Simulation summary

wurtzite AlN doped with 41.7% Cr on the cation sites, no applied stress, one SQS realization with cell contents Al$_{28}$Cr$_{20}$N$_{48}$
functional: DFT-HSE06
remark: this method missed its lab check; an electronic state is unsure
computed VBM–CBM gap (counting any defect levels): 0.98 eV

Gd-substituted AlN in the layered hexagonal phase, kept flat, with Gd at 33.3% cation-site occupancy, epitaxially strained to the (0001) plane of the wurtzite phase at 0% biaxial strain, single Al$_{32}$Gd$_{16}$N$_{48}$ SQS
functional: HSE06 on r2SCAN+rVV10 geometries
remark: this method missed its lab check; 4f levels left out
computed VBM–CBM gap (counting any defect levels): 2.64 eV

monoclinic HfO$_2$ (space group P21/c) with 6.25% Si on the cation sublattice, the dopants stacked plane by plane in adjacent cation planes perpendicular to the c axis of the polar phase, variable-cell relaxation to zero stress, Hf$_{30}$Si$_2$O$_{64}$ supercell
functional: HSE06 on r2SCAN+rVV10 geometries
remark: not checked against measurements
computed VBM–CBM gap (counting any defect levels): 5.76 eV

held-flat layered hexagonal Al$_{0.83}$Sc$_{0.17}$N with 6.25% O substituting on the anion sublattice and 2.08% charge-compensating vacancies on the cation sublattice, no applied stress, one SQS realization with cell contents Al$_{39}$Sc$_8$N$_{45}$O$_3$
functional: DFT-r2SCAN
remark: the same calculation in HSE06 missed its lab check
computed VBM–CBM gap (counting any defect levels): 2.84 eV

Fm3̄m AlN with oxygen on 12.5% of its anion sites and charge-compensating vacancies on 4.17% of its cation sites, variable-cell relaxation to zero stress, Al$_{46}$N$_{42}$O$_6$ supercell
functional: r2SCAN+rVV10
remark: the same calculation in HSE06 missed its lab check
computed VBM–CBM gap (counting any defect levels): 5.49 eV

the 180° domain wall on (31-40) in wurtzite BeO, an IDB* with a kink every 3½ cells, whose step moves those kinks, at -4% biaxial strain across the polar axis
functional: HSE06 on r2SCAN+rVV10 geometries
remark: not checked against measurements; small changes of the gap are unreliable
computed VBM–CBM gap (of a single domain, on the supercell's k-mesh): 10.14 eV
computed VBM–CBM gap (with the walls, on the supercell's k-mesh): 10.20 eV
valence band edge relative to the single-domain value: -0.04 eV
CBM relative to the single-domain CBM: 0.02 eV

tetragonal (P42/nmc) ZrO2 with uncompensated vacancies on 1.56% of the O sites, stress-free, Zr32O63 cell
functional: HSE06 on r2SCAN+rVV10 geometries
remark: not checked against measurements
computed VBM–CBM gap (counting any defect levels): 2.24 eV

vacancy-compensated Sr-doped Pca2₁ ZrO$_2$, Sr on 3.12% of cation sites and vacancies on 1.56% of O sites, (001) epitaxial film, 0% biaxial strain, alloy modeled by one Zr$_{31}$SrO$_{63}$ SQS
functional: HSE06 on r2SCAN+rVV10 geometries
remark: not checked against measurements
computed VBM–CBM gap (counting any defect levels): 5.07 eV

two-layer HfSe$_2$ with antiparallel alignment and atomic planes ordered AbC AcB from bottom to top, compressive normal stress of 8 GPa across the layers, letters run bottom to top, capital letters denote anions
functional: HSE06 on r2SCAN+rVV10 geometries
remark: not checked against measurements
computed VBM–CBM gap: 1.23 eV

vacancy-compensated Ca-doped Pca2₁ Hf$_{0.5}$Zr$_{0.5}$O$_2$, Ca on 3.12% of cation sites and vacancies on 1.56% of O sites, (111) epitaxial film, biaxial strain of 0%, alloy modelled by one Zr$_{16}$Hf$_{15}$CaO$_{63}$ SQS, spatially uniform switching where the spacer layers turn polar and the polar layers turn into spacers
functional: HSE06 on r2SCAN+rVV10 geometries
computed VBM–CBM gap (at the transition state): 5.46 eV

polar orthorhombic (Pca21) Hf0.5Zr0.5O2 with Sr on 3.12% of the cation sites and compensating vacancies on 1.56% of the O sites, stress-free, one quasi-random Zr16Hf15SrO63 cell, uniform polarization reversal through the tetragonal structure
functional: HSE06 on r2SCAN+rVV10 geometries
computed VBM–CBM gap (at the transition state): 5.42 eV

P21/c Hf$_{0.5}$Zr$_{0.5}$O$_2$ with 18.8% of the cations replaced by Sb, charge-balanced by O vacancies at 4.69% site concentration, no applied stress, one SQS realization with cell contents Hf$_{13}$Zr$_{13}$Sb$_6$O$_{61}$
functional: DFT (LDA)
remark: not checked against measurements
computed VBM–CBM gap (counting any defect levels): 1.72 eV

polar orthorhombic HfO$_2$ with Si substituting for 6.25% of the cations, no applied stress, one SQS realization with cell contents Hf$_{30}$Si$_2$O$_{64}$
functional: HSE06 on r2SCAN+rVV10 geometries
remark: not checked against measurements
computed VBM–CBM gap (counting any defect levels): 6.09 eV

Al,Si-codoped polar orthorhombic (Pca2_1) ZrO$_2$ with Al on 6.25% and Si on 3.12% of the cation sites and compensating vacancies on 1.56% of the O sites, no applied stress, one SQS realization with cell contents Zr$_{29}$Al$_2$SiO$_{63}$
functional: DFT-HSE06
remark: not checked against measurements; the polar phase is strongly distorted
computed VBM–CBM gap (counting any defect levels): 5.24 eV

monoclinic (P21/c) Hf0.5Zr0.5O2 with Ge on 6.25% of the cation sites, clamped to the polar phase's (111) plane at -2% biaxial strain, in its own lowest orientation, one quasi-random Hf15Zr15Ge2O64 cell
functional: DFT-PBEsol
remark: not checked against measurements; the monoclinic phase is strongly distorted
computed VBM–CBM gap (counting any defect levels): 3.90 eV

AlN, layered hexagonal, buckling suppressed by constraint, cation-site dopants Ca (16.7%) and Zr (16.7%), no applied stress, one SQS realization with cell contents Al$_{32}$Ca$_8$Zr$_8$N$_{48}$
functional: HSE06 on r2SCAN+rVV10 geometries
remark: this method missed its lab check
computed VBM–CBM gap (counting any defect levels): 1.73 eV

Y,W-codoped polar orthorhombic Hf$_{0.5}$Zr$_{0.5}$O$_2$ (Pca2₁) with 12.5% Y and 6.25% W on the cation sites, no applied stress, one SQS realization with cell contents Hf$_{13}$Zr$_{13}$Y$_4$W$_2$O$_{64}$
functional: DFT-HSE06
remark: not checked against measurements
computed VBM–CBM gap (counting any defect levels): 3.99 eV

rutile-phase TiO$_2$, (110) film strained 50% of the way to the lattice of RhO2, space group Ima2
functional: HSE06 on r2SCAN+rVV10 geometries
remark: not checked against measurements
computed VBM–CBM gap: 3.39 eV

P21/c HfO$_2$ with 6.25% of the cations replaced by Cd, charge-balanced by O vacancies at 3.12% site concentration, no applied stress, one SQS realization with cell contents Hf$_{30}$Cd$_2$O$_{62}$
functional: r2SCAN+rVV10
remark: not checked against measurements
computed VBM–CBM gap (counting any defect levels): 3.63 eV

Lu-substituted Al$_{0.67}$Sc$_{0.33}$N in the layered hexagonal phase, kept flat, with Lu at 16.7% cation-site occupancy, no applied stress, one SQS realization with cell contents Al$_{24}$Sc$_{16}$Lu$_8$N$_{48}$
functional: HSE06 on r2SCAN+rVV10 geometries
remark: this method missed its lab check
computed VBM–CBM gap (counting any defect levels): 2.17 eV

vacancy-compensated Ca-doped Pca2₁ HfO$_2$, Ca on 3.12% of cation sites and vacancies on 1.56% of O sites, (111) film, in-plane biaxial strain +3%, a single quasi-random Hf$_{31}$CaO$_{63}$ configuration, best (lowest) unconstrained path found for reversing P in 32 f.u.
functional: HSE06 on r2SCAN+rVV10 geometries
computed VBM–CBM gap (at the transition state): 5.67 eV

α-In$_2$Se$_3$/α-In$_2$Se$_3$ bilayer (top layer fourfold side down, bottom layer fourfold side up, stacking AcBbA BcCaB), under -2% biaxial strain, stacking listed bottom to top, anions in uppercase
functional: HSE06 on r2SCAN+rVV10 geometries
remark: not checked against measurements; a layer's own planes slip at some shifts, so it may keep its form only by symmetry
computed VBM–CBM gap: 1.32 eV

wurtzite AlN co-doped with Sr (12.5% of cation sites) and Si (12.5% of cation sites), no applied stress, one SQS realization with cell contents Al$_{36}$Sr$_6$Si$_6$N$_{48}$
functional: DFT-HSE06
remark: this method missed its lab check
computed VBM–CBM gap (counting any defect levels): 3.23 eV

polar orthorhombic (Pca21) HfO2 with Ba on 3.12% of the cation sites and compensating vacancies on 1.56% of the O sites, (111) film at +3% biaxial strain, one quasi-random Hf31BaO63 cell
functional: DFT-r2SCAN
remark: not checked against measurements
computed VBM–CBM gap (counting any defect levels): 4.59 eV